{"compound": "vacuum-separated ZrO2 (-101) slab containing 8 cation layers and constructed from the monoclinic structure (space group P21/c)", "system": "adsorbate: O as peroxide, atoms added per face per cell: 1, cell area: 35 Å²", "method": "r²SCAN+rVV10", "remark": "not checked against measurements", "average bond length d_avg in cation layer 7 counted from the side where the vacuum level is higher [angstrom]": 2.142, "average bond length d_avg in cation layer 8 counted from the side where the vacuum level is higher [angstrom]": 2.121}
{"compound": "vacuum-separated HfO2 (011) slab containing 8 cation planes and constructed from the non-centrosymmetric orthorhombic structure (space group Pca2_1)", "system": "polar axis c, with 1 × (O²⁻ added on the positive face and O²⁻ taken off on the negative face) per 37 Å² cell", "method": "r²SCAN+rVV10", "remark": "not checked against measurements; it may have no barrier to the lower form; only metastable", "avg. bond length (cation layer no. 7 from the +P surface) [angstrom]": 2.114, "avg. bond length (cation layer no. 8 from the +P surface) [angstrom]": 2.043}
{"compound": "vacuum-separated Hf0.5Zr0.5O2 (110) slab containing 7 cation planes and constructed from the non-centrosymmetric orthorhombic structure (space group Pca2_1)", "system": "c-axis polarization, alternating hafnium and zirconium planes, uncovered surfaces", "method": "r²SCAN+rVV10", "remark": "not checked against measurements", "average bond length d_avg in cation layer 7 counted from the side where the vacuum level is higher [angstrom]": 2.069}
{"compound": "free-standing Al2O3(001) (θ parent phase, C2/m, thickness of 7 cation layers)", "system": "bare slab, Miller indices for a 11.8 × 2.9 × 5.6 Å cell", "method": "r²SCAN+rVV10", "remark": "not checked against measurements", "average bond length d_avg in cation layer 7 counted from the side where the vacuum level is higher [angstrom]": 1.777}
{"compound": "a free-standing (110) film of 10 cation layers cut from rock salt (Fm-3m) MgO", "system": "2×2 cell, with 3 H2O taken up on each face per 50 Å² cell", "method": "r²SCAN+rVV10", "remark": "not checked against measurements; sensitive to the arrangement of H", "average bond length d_avg in cation layer 7 counted from the side where the vacuum level is higher [angstrom]": 2.093, "average bond length d_avg in cation layer 8 counted from the side where the vacuum level is higher [angstrom]": 2.095, "average bond length d_avg in cation layer 9 counted from the side where the vacuum level is higher [angstrom]": 2.070, "average bond length d_avg in cation layer 10 counted from the side where the vacuum level is higher [angstrom]": 2.030}
{"compound": "a free-standing (01-12) film of 7 cation layers cut from α (corundum, R-3c) Ga2O3", "system": "indexed on a 5.0 × 5.0 × 13.4 Å cell, bare", "method": "r²SCAN+rVV10", "remark": "not checked against measurements", "average bond length d_avg in cation layer 7 counted from the side where the vacuum level is higher [angstrom]": 1.941}
{"compound": "isolated TiO2(100) slab of 12 cation layers cleaved from bulk anatase (I41/amd)", "system": "before adsorption", "method": "r²SCAN+rVV10", "remark": "not checked against measurements", "average bond length d_avg in cation layer 7 counted from the side where the vacuum level is higher [angstrom]": 1.945, "average bond length d_avg in cation layer 8 counted from the side where the vacuum level is higher [angstrom]": 1.943, "average bond length d_avg in cation layer 9 counted from the side where the vacuum level is higher [angstrom]": 1.949, "average bond length d_avg in cation layer 10 counted from the side where the vacuum level is higher [angstrom]": 1.937, "average bond length d_avg in cation layer 11 counted from the side where the vacuum level is higher [angstrom]": 1.951, "average bond length d_avg in cation layer 12 counted from the side where the vacuum level is higher [angstrom]": 1.881}